Calculated properties

r2SCAN run on Mg3Y3IrAgCu [P3], neutral Mg-on-Y antisite, 27-atom cell finished: mean radial displacement of the defect's first coordination shell (positive outward) = -0.041 angstrom, largest displacement of a host atom = 0.114 angstrom
r2SCAN-L run on In2Al2NAs3 [Amm2, No. 38], neutral Al vacancy defect, 32 atoms per supercell finished: electronic DOS in a window of about ±0.4 eV centered on the Fermi energy = 0.312 states/eV per atom
r2SCAN run on BaPdAg2Ga4 [R-3m, No. 166], Cu-on-Pd substitution, 1/4 substitution finished: a-axis length = 4.402 angstrom, lattice constant c = 29.50 angstrom, mean dopant–neighbour distance over the 8 closest atoms = 2.688 angstrom, relative change in mean atomic volume = -0.396 %
r2SCAN run on Pb3Sn2Se5 [R-3m, No. 166], (11-20) face, 4.3 Å thin film finished: theoretical lowest direct bandgap = 1.552 eV